LAK on r2SCAN geometries run on non-crystalline Ga-Zn oxide of metal composition Ga:Zn = 1:1, O atom (bonded to 2 Ga and 1 Zn; 1.90 Å from the defect) at interstitial H (charge +1; as a hydroxyl; nearest metals Zn at 2.4 Å, Zn at 2.4 Å, Zn at 2.6 Å, Ga at 2.7 Å and Zn at 2.7 Å) (remark: such values missed their lab check; a learned potential made the glass; includes a lasting rearrangement of the glass) finished: ¹⁷O NMR quadrupolar coupling parameter C_Q = 4.50 MHz
r2SCAN run on amorphous phase of In-Ga-Zn-O with 10:1:1 cation stoichiometry, O atom (bonded to 3 In at 2.04 to 2.12 Å), defect-free, melt-quenched sample 5 (remark: such values missed their lab check; a learned potential made the glass; the sign means little, as η is near 1) finished: ¹⁷O NMR quadrupolar coupling parameter C_Q = 3.35 MHz, electric field gradient asymmetry parameter = 0.93
HSE06 on r2SCAN geometries run on amorphous Ga2O3, O atom (bonded to 3 Ga; 2.74 Å from the defect) at an O vacancy holding two H (charge 0; as two H on metals; the missing O was bonded to 3 Ga; nearest metals Ga at 1.9 Å, Ga at 2.2 Å, Ga at 2.6 Å, Ga at 2.7 Å and Ga at 2.9 Å) (remark: such values missed their lab check; a learned potential made the glass) finished: ¹⁷O NMR quadrupolar coupling parameter C_Q = 3.60 MHz
r2SCAN run on amorphous phase of In-Ga-Zn-O with 1:3:6 cation stoichiometry, O atom (bonded to 1 In, 1 Ga and 1 Zn at 1.81 to 2.13 Å), defect-free, melt-quenched sample 5 (remark: such values missed their lab check; a learned potential made the glass; the sign means little, as η is near 1) finished: ¹⁷O NMR quadrupolar coupling parameter C_Q = -3.84 MHz, electric field gradient asymmetry parameter = 0.98
HSE06 on r2SCAN geometries run on non-crystalline In-Ga oxide of metal composition In:Ga = 1:2, O atom (bonded to 2 In and 1 Ga; 2.71 Å from the defect) at an O vacancy holding one H (charge -1; as H on metal; the missing O was bonded to 3 In and 1 Ga; nearest metals Ga at 1.8 Å, In at 2.2 Å, In at 2.4 Å, In at 2.7 Å and Ga at 2.8 Å) (remark: such values missed their lab check; a learned potential made the glass; metals trap two of the electrons, and in HSE06 such forms are almost never as stable as charge +1; includes a lasting rearrangement of the glass) finished: ¹⁷O NMR quadrupolar coupling parameter C_Q = 5.35 MHz
r2SCAN run on non-crystalline In-Zn oxide of metal composition In:Zn = 5:1, O atom (neighbours In at 2.06 Å (which has 5 O), Zn at 2.07 Å (4 O), In at 2.22 Å (6 O), In at 2.26 Å (5 O); 2.63 Å from the defect) at interstitial H (charge -1; as H on metal; nearest metals In at 1.8 Å, In at 2.3 Å, In at 2.5 Å, In at 3.1 Å and In at 3.1 Å) (remark: such values missed their lab check; a learned potential made the glass; usually not the lowest form at this charge; includes a lasting rearrangement of the glass) finished: ¹⁷O NMR quadrupolar coupling parameter C_Q = -1.61 MHz, electric field gradient asymmetry parameter = 0.74
LAK on r2SCAN geometries run on non-crystalline In-Zn oxide of metal composition In:Zn = 1:5, O atom (bonded to 1 In and 3 Zn; 2.98 Å from the defect) at an O vacancy holding one H (charge -1; as H on metal; the missing O was bonded to 1 In and 3 Zn; nearest metals Zn at 1.9 Å, Zn at 2.0 Å, Zn at 2.1 Å, In at 2.6 Å and Zn at 3.1 Å) (remark: such values missed their lab check; a learned potential made the glass; metals trap two of the electrons, and in HSE06 such forms are almost never as stable as charge +1) finished: ¹⁷O NMR quadrupolar coupling parameter C_Q = -2.06 MHz
r2SCAN run on amorphous In-Ga-Zn oxide (In:Ga:Zn = 3:2:1), O atom (bonded to 2 Ga and 1 Zn; 3.53 Å from the defect) at an O vacancy holding one H (charge -1; as H on metal; the missing O was bonded to 2 In, 1 Ga and 1 Zn; nearest metals Ga at 1.6 Å, In at 2.1 Å, In at 2.2 Å, Zn at 2.9 Å and Zn at 3.0 Å) (remark: such values missed their lab check; a learned potential made the glass; it may ionize in a larger cell; metals trap two of the electrons, and in HSE06 such forms are almost never as stable as charge +1) finished: ¹⁷O NMR quadrupolar coupling parameter C_Q = 5.44 MHz, electric field gradient asymmetry parameter = 0.34